Q: What does GGA-PBEsol give for substitutional Cd on the Mg site (next to 12 Mg) in cubic Mg₇Sb (No. 225) (substitution level 1/28)?
A: The substitution energy is -0.44 eV.

Task: estimate the LDA result for substitutional S on the Se site in monoclinic Sc₂CuSe (No. 11) (substitution level 1/8) (remark: doubtful: it includes the strain energy of another functional's geometry).
Answer: substitution energy -0.90 eV

Task: estimate the r²SCAN result for substitutional S on the Te site (site 2 of 7) in triclinic Sn₃Ge₅SeTe₇ (No. 1) (substitution level 1/14) (remark: doubtful: it includes the strain energy of another functional's geometry).
Answer: substitution energy -0.18 eV

Q: What does r²SCAN+rVV10 give for Ga substituting for Pt in Bi2Pt2O7 (Fd-3m) (1 in 8)?
A: The substitution energy is -3.24 eV.

Task: estimate the r²SCAN+SOC result for Se substituting for S (site 2 of 3) in Ag2GeSbS4 (Pmn21) (1 in 16) (remark: doubtful: it includes the strain energy of another functional's geometry).
Answer: substitution energy -0.14 eV

Task: estimate the r²SCAN+D3(BJ) result for Bi substituting for Hf in HfTaSe2Te2 (P2/m) (1 in 4).
Answer: substitution energy 3.44 eV

Task: estimate the SG4 result for Sn substituting for In (site 1 of 5) in In5AlP4Sb2 (P1) (1 in 20) (remark: doubtful: it includes the strain energy of another functional's geometry).
Answer: substitution energy 0.41 eV

Q: What does HSE give for substitutional Pd on the vanadium site in orthorhombic InVO₄ (substitution level 1/6)?
A: The substitution energy is 11.95 eV.

Task: estimate the GGA-PBEsol result for substitutional Se on the P site in rhombohedral La₈P₃NS₃ (No. 166) (substitution level 1/6).
Answer: substitution energy -0.89 eV

Task: estimate the GGA-PBEsol result for Nb substituting for Ta in TaO2 (I41/a) (1 in 8).
Answer: substitution energy 0.06 eV

Task: estimate the r²SCAN+D3(BJ) result for substitutional Cl on the Se site in trigonal NbSn₄S₈Se₂ (No. 164) (substitution level 1/6) (remark: doubtful: the cells may differ in a second way, such as a distortion that only some of them made, so their differences needn't come from the stated change).
Answer: substitution energy -0.61 eV

Task: estimate the MACE-MPA-0 (machine-learned potential) result for Ag substituting for Pt (next to 12 Pt) in MgPt7 (Fm-3m) (1 in 28).
Answer: substitution energy 0.60 eV

Q: What does PET-OMat-S (machine-learned potential) give for substitutional Te on the Se site in B1 CdSe (substitution level 1/27)?
A: The substitution energy is 0.53 eV.

Q: What does optPBE-vdW give for substitutional Mg on the Ti site (14-fold site) in cubic Ti₂Ni (No. 227) (substitution level 1/16)?
A: The substitution energy is 0.11 eV.

Q: What does HSE give for substitutional Co on the Cu site in hexagonal LaCuO₂ (No. 194) (substitution level 1/8) (remark: doubtful: it includes the strain energy of another functional's geometry)?
A: The substitution energy is -0.34 eV.

Q: What does WC give for substitutional Pt on the Pd site (site 3 of 3) in tetragonal La₂Pd₄InSi₃ (No. 115) (substitution level 1/16) (remark: doubtful: it includes the strain energy of another functional's geometry)?
A: The substitution energy is -0.47 eV.

Task: estimate the GGA-PBEsol result for substitutional Ga on the Zn site in monoclinic Zn₂Sn₂PSb₃ (No. 5) (substitution level 1/8) (remark: doubtful).
Answer: substitution energy 0.19 eV

Task: estimate the GGA-PBEsol result for substitutional K on the Sr site in orthorhombic Sr₂Ag₃AlSn₄ (No. 21) (substitution level 1/6).
Answer: substitution energy 1.37 eV

Q: What does r²SCAN give for substitutional Ta on the Zr site (site 3 of 3) in orthorhombic HfZr₅In₆ (No. 71) (substitution level 1/15)?
A: The substitution energy is 1.22 eV.

Task: estimate the HSE result for substitutional P on the Te site in a sheet of GeTiTe₃ (substitution level 1/24) (remark: doubtful: the cells may be in different spin or electronic states, so their differences needn't come from the stated change).
Answer: substitution energy 3.83 eV

Q: What does rVV10 give for substitutional Ga on the Ge site (next to 3 Hf and 6 Rh) in trigonal HfRhGe (No. 157) (substitution level 1/9) (remark: doubtful: it includes the strain energy of another functional's geometry)?
A: The substitution energy is -0.16 eV.

Q: What does rVV10 give for Fe substituting for W (next to 3 Se and 3 Te) in TaW3Se6Te2 (P-6m2) (1 in 9)?
A: The substitution energy is 1.37 eV.

Task: estimate the HSE result for substitutional N on the S site (site 2 of 3) in monoclinic Pb₂SSe (No. 6) (substitution level 1/6) (remark: doubtful).
Answer: substitution energy 4.14 eV

Q: What does HSE give for substitutional Pb on the Ga site in cubic Sc₂AgGa (No. 225) (substitution level 1/8)?
A: The substitution energy is 0.48 eV.

Q: What does r²SCAN+rVV10 give for Ni substituting for Cu in CuInTe2 (I-42d) (1 in 10)?
A: The substitution energy is 0.56 eV.

Q: What does r²SCAN give for substitutional Cd on the In site (site 3 of 4) in orthorhombic In₄AlP₄As (No. 44) (substitution level 1/12)?
A: The substitution energy is 1.23 eV.

Q: What does r²SCAN+D3(BJ) give for substitutional Sn on the In site in monoclinic PtInF₆ (No. 12) (substitution level 1/4)?
A: The substitution energy is 0.37 eV.

Task: estimate the GGA-PBEsol result for Ga substituting for Ca (6-fold site) in Ca5Ir3O12 (P-62m) (1 in 10).
Answer: substitution energy 3.86 eV

Q: What does HSE give for substitutional I on the Te site (site 2 of 3) in orthorhombic CdHg₃Te₄ (No. 31) (substitution level 1/16)?
A: The substitution energy is 0.32 eV.

Task: estimate the r²SCAN+SOC result for substitutional Ge on the In site (next to 2 As, 1 P and 1 Sb) in orthorhombic In₈PAs₆Sb (No. 42) (substitution level 1/16) (remark: doubtful: it includes the strain energy of another functional's geometry).
Answer: substitution energy 1.31 eV

Q: What does r²SCAN give for substitutional Sc on the Ti site (12-fold site) in rhombohedral TiW (No. 146) (substitution level 1/16)?
A: The substitution energy is 0.79 eV.

Q: What does HSE give for Mg substituting for In (4-fold site) in Ni3In7 (Im-3m) (1 in 28)?
A: The substitution energy is 0.01 eV.